Calculated properties

Formula  Symmetry  Functional  Length of lattice vector a [angstrom]  Lattice parameter c [angstrom]  Density [g/cm3]  Average nearest-neighbor distance [angstrom]  Mean nearest-neighbour (NN) distance of iron for a coordination number of 8 [angstrom]
MnFe3  P4/mmm  GGA-PBEsol  3.964  2.766  8.500  2.417  2.417